Simulation summary

According to DFT-r2SCAN, RbOH [P2₁/m, #11] has an average partial charge on rubidium by Bader partitioning of 0.85 e, an average partial charge on oxygen by Bader partitioning of -1.33 e and an average partial charge on hydrogen by Bader partitioning of 0.48 e.
At the DFT-r2SCAN level, Cu₆Au₅In intermetallic [Cmmm, #65] shows an average partial charge on copper by Bader partitioning of 0.27 e, an average partial charge on gold by Bader partitioning of -0.45 e and an average partial charge on indium by Bader partitioning of 0.61 e.